DFT results

According to PBEsol ΔSCF on r2SCAN+rVV10 geometries, a surface As atom (bonded to Ga, and to F and Cl of the adsorbate; 2.0 Å above the adsorbate-free surface's top heavy atom) beside reacted ClF3 (split into Cl (on As), F (on As) and 2 × F (on Ga)) on pristine GaAs (110) facet (areal coverage of 0.74 per square nanometer) (remark: its lab check passed, but had no case like this; its calibration, in a metal, may not carry over; other products may be lower) has an As 3d5/2 core ionization energy (relative to the vacuum level of the surface with no adsorbate, calibrated using one experimental peak) of 47.76 eV.